First-principles data

Task: estimate the LAK on r2SCAN geometries result for an In atom (bonded to 6 O; 3.49 Å from the defect) at interstitial H (charge -1; as H on metal; nearest metals Zn at 1.6 Å, Ga at 2.0 Å, Zn at 3.0 Å, Zn at 3.1 Å and In at 3.2 Å) in InGaZnO4 in a low-density amorphous state at 5.53 g/cm³ (remark: such values missed their lab check, which had only other elements; a learned potential made the glass; usually not the lowest form at this charge).
Answer: ¹¹⁵In NQCC (C_Q) 222 MHz

Task: estimate the HSE06 on r2SCAN geometries result for an In atom (bonded to 5 O; 2.87 Å from the defect) at an O vacancy (charge +2; the missing O was bonded to 3 In and 1 Zn; nearest metals Zn at 2.1 Å, In at 2.2 Å, In at 2.8 Å, In at 2.9 Å and Ga at 3.1 Å) in amorphous 2:1:1 indium-gallium-zinc oxide (remark: such values missed their lab check, which had only other elements; a learned potential made the glass; includes a lasting rearrangement of the glass).
Answer: ¹¹⁵In NQCC (C_Q) 361 MHz

Task: estimate the DFT-r2SCAN result for an In atom (with a share of the trapped electrons; neighbours O at 2.14, 2.18, 2.23 and 2.35 Å; nearest metal Ga at 2.70 Å; 3.79 Å from the defect) at an O vacancy holding one H (charge -1; as H on metal; the missing O was bonded to 1 In and 2 Ga; nearest metals Ga at 1.8 Å, In at 2.0 Å, Ga at 2.7 Å, Ga at 3.0 Å and Ga at 3.5 Å) in In-Ga-O in the amorphous phase (In:Ga at. ratio 3:1) (remark: such values missed their lab check, which had only other elements; a learned potential made the glass; it may ionize in a larger cell; metals trap two of the electrons, and in HSE06 such forms are almost never as stable as charge +1; the sign means little, as η is near 1).
Answer: ¹¹⁵In NQCC (C_Q) 318 MHz and quadrupolar asymmetry parameter η_Q 0.86

Q: What does LAK on r2SCAN geometries give for an In atom (neighbours O at 2.14, 2.14, 2.18, 2.34, 2.59 and 2.60 Å; H at 1.90 Å; nearest metal In at 3.09 Å; 1.9 Å from the defect) at an O vacancy holding one H (charge +1; as H on metal; the missing O was bonded to 4 In; nearest metals In at 2.1 Å, In at 2.2 Å, In at 2.3 Å, Ga at 3.3 Å and In at 3.6 Å) in In-Ga-O in the amorphous phase (In:Ga at. ratio 1:2) (remark: such values missed their lab check, which had only other elements; a learned potential made the glass)?
A: The ¹¹⁵In NQCC (C_Q) is 228 MHz and the quadrupolar asymmetry parameter η_Q is 0.73.